Simulation summary

compound; case; method; remark; result
amorphous In-Zn oxide (In:Zn = 1:3); Zn atom (bonded to 4 O at 1.97 to 1.98 Å), defect-free, quenched sample 1; r2SCAN; "such values missed their lab check; a learned potential made the glass"; "⁶⁷Zn quadrupole coupling C_Q (eQV_zz/h) 18.0 MHz; EFG asymmetry parameter η 0.67"
hydroxylated MgO(111), with 13.1 bridging OH per nm²; band of the symmetric Mo-O stretch of O bonded to Mo (one mode per cell) at the reacting site after the step O-H* + MoO2Cl2 → O-MoO2Cl* + HCl, in-plane cell area of 0.9 nm²; r²SCAN+rVV10; "such values missed their lab check in r2SCAN+rVV10; the product may have lower forms"; "harm. freq. 979 cm⁻¹; harmonic wavenumber after deuteration (H → D) 978 cm⁻¹"